WC run on Pb4Te2SSe [Pmmm, #47] (remark: doubtful: it includes the strain energy of another functional's geometry) finished: energy of mixing ΔE_mix (reference states: Pb4S3Se and Pb4Te3Se, both in space group Pmmm) = 48.37 meV atom⁻¹
LDA (VWN) run on Pb4TeS2Se [Pmmm, #47] (remark: doubtful: it includes the strain energy of another functional's geometry) finished: energy of mixing ΔE_mix (reference states: Pb4S3Se and Pb4Te3Se, both in space group Pmmm) = 43.55 meV atom⁻¹